Computed values

| Compound | Space group | System | Functional | Remark | Result |
|---|---|---|---|---|---|
| Rb4Ge2Sb2OS7I2 | P1 | - | Meep, on r2SCAN+rVV10 with the gap of HSE06 | - | polarization extinction ratio (PER) of the wire grid at 193 nm 42.9 dB; WGP transmittance at 193 nm 27 % |
| LuTiTaO6 | Pna21 | - | Meep, on r2SCAN with the gap of HSE06 | - | polarization extinction ratio (PER) of the wire grid at 193 nm 31.9 dB; WGP transmittance at 193 nm 26 % |
| La3BiPd4O10 | Pm, #6 | gap: G0W0, wavelength: 193, period: 100, width: 30, height: 150 | Meep, on r2SCAN with the gap of G0W0 from r2SCAN | - | polarization extinction ratio (PER) of the wire grid at 193 nm 38.8 dB; WGP transmittance at 193 nm 25 % |
| Sc4Ga4Ti8TaNb3Sb4O48 | Cm | - | Meep, on r2SCAN with the gap of HSE06 | - | polarization extinction ratio (PER) of the wire grid at 193 nm 53.1 dB; WGP transmittance at 193 nm 28 % |
| BiCu2O4 | I41/a | gap: HSE06, wavelength: 193, period: 100, width: 30, height: 200 | Meep, on r2SCAN+U with the gap of HSE06 | - | polarization extinction ratio (PER) of the wire grid at 193 nm 50.7 dB; WGP transmittance at 193 nm 18 % |
| Hf3Bi | I-4, #82 | gap: HSE06, wavelength: 193, period: 100, width: 30, height: 150 | Meep, on r2SCAN | - | polarization extinction ratio (PER) of the wire grid at 193 nm 22.5 dB; WGP transmittance at 193 nm 32 % |
| Ba2RuH6 | Fm-3m | - | Meep, on r2SCAN with the gap of HSE06 | - | polarization extinction ratio (PER) of the wire grid at 193 nm 39.0 dB; WGP transmittance at 193 nm 25 % |
| CuAu2O4 | I41/a | - | Meep, on r2SCAN+U with the gap of HSE06 | - | polarization extinction ratio (PER) of the wire grid at 193 nm 27.7 dB; WGP transmittance at 193 nm 28 % |
| NiTi2O5 | C2/c | - | Meep, on r2SCAN+U with the gap of HSE06 | - | polarization extinction ratio (PER) of the wire grid at 193 nm 39.5 dB; WGP transmittance at 193 nm 26 % |
| Cu2TaNbO6 | C2, #5 | - | Meep, on r2SCAN+U with the gap of HSE06 | - | polarization extinction ratio (PER) of the wire grid at 193 nm 44.3 dB; WGP transmittance at 193 nm 28 % |
| AlTiTaO6 | P42nm | - | Meep, on r2SCAN with the gap of HSE06 | - | polarization extinction ratio (PER) of the wire grid at 193 nm 29.7 dB; WGP transmittance at 193 nm 29 % |
| triclinic copper tungstate | P-1, #2 | gap: G0W0, wavelength: 193, period: 100, width: 30, height: 150 | Meep, on r2SCAN+U with the gap of VASP's G0W0 from r2SCAN | - | polarization extinction ratio (PER) of the wire grid at 193 nm 23.7 dB; WGP transmittance at 193 nm 28 % |
| Rb2Y2Al2OS6 | P-31m, #162 | - | Meep, on r2SCAN with the gap of HSE06 | - | polarization extinction ratio (PER) of the wire grid at 193 nm 33.6 dB; WGP transmittance at 193 nm 26 % |
| NaGaSe2 | I-42d, #122 | gap: HSE06, wavelength: 193, period: 100, width: 30, height: 150 | Meep, on r2SCAN with the gap of HSE06 | - | polarization extinction ratio (PER) of the wire grid at 193 nm 33.4 dB; WGP transmittance at 193 nm 26 % |
| GdYO2Te | I4mm | gap: HSE06, wavelength: 193, period: 100, width: 30, height: 150 | an index that was given by hand | with an index that was given by hand | polarization extinction ratio (PER) of the wire grid at 193 nm 46.2 dB; WGP transmittance at 193 nm 28 %; film n at 193 nm 2.19; film extinction coefficient at 193 nm 1.22 |
| SiSeS | C2/m, #12 | - | Meep, on r2SCAN with the gap of HSE06 | - | polarization extinction ratio (PER) of the wire grid at 193 nm 39.8 dB; WGP transmittance at 193 nm 19 % |
| Al2Ti2TaNbO12 | Cm, #8 | - | Meep, on r2SCAN with the gap of HSE06 | - | polarization extinction ratio (PER) of the wire grid at 193 nm 42.3 dB; WGP transmittance at 193 nm 27 % |
| ZnAs2Cl2 | R-3m, #166 | - | Meep, on r2SCAN with the gap of HSE06 | - | polarization extinction ratio (PER) of the wire grid at 193 nm 40.3 dB; WGP transmittance at 193 nm 28 % |
| As2O2Se | P1 | - | Meep, on r2SCAN+rVV10 with the gap of HSE06 | - | polarization extinction ratio (PER) of the wire grid at 193 nm 33.2 dB; WGP transmittance at 193 nm 28 % |
| Ni3P | P-3c1 | - | Meep, on r2SCAN | - | polarization extinction ratio (PER) of the wire grid at 193 nm 29.7 dB; WGP transmittance at 193 nm 27 % |
| silicon diselenide | I-42d, #122 | - | Meep, on r2SCAN with the gap of HSE06 | - | polarization extinction ratio (PER) of the wire grid at 193 nm 26.8 dB; WGP transmittance at 193 nm 32 % |
| TiTa2B3 | Cmcm, #63 | - | Meep, on r2SCAN+D4 | - | polarization extinction ratio (PER) of the wire grid at 193 nm 24.9 dB; WGP transmittance at 193 nm 30 % |
| SrHoNiH5 | Pbcm | - | Meep, on r2SCAN with the gap of HSE06 | - | polarization extinction ratio (PER) of the wire grid at 193 nm 33.6 dB; WGP transmittance at 193 nm 28 % |
| GaSb3O6 | P2_1/c, #14 | - | Meep, on r2SCAN+rVV10 with the gap of HSE06 | - | polarization extinction ratio (PER) of the wire grid at 193 nm 40.4 dB; WGP transmittance at 193 nm 27 % |